Al₄(P₂S₆)₃ (C2) was studied in the study of doping limits (r2SCAN+rVV10, against HSE06's band edges), where its n-type doping limit below the CBM equals 1.092 eV and its p-type doping limit relative to the valence band maximum equals 0.48 eV. thortveitite-type Tm₂Si₂O₇ was studied in the study of doping limits (r2SCAN, against HSE06's band edges), where its n-type doping limit below the CBM equals 0.76 eV and its p-type doping limit relative to the valence band maximum equals 1.46 eV. Cu₂InGaSe₄ (I-42m) was studied in the study of doping limits (r2SCAN, against HSE06's band edges), where its n-type doping limit below the CBM equals -0.10 eV and its p-type doping limit relative to the valence band maximum equals -0.24 eV. tetragonal SrHfO₃ (I4/mcm) was studied in the study of doping limits (r2SCAN, against HSE06's band edges), where its n-type doping limit below the CBM equals 0.12 eV and its p-type doping limit relative to the valence band maximum equals 0.95 eV.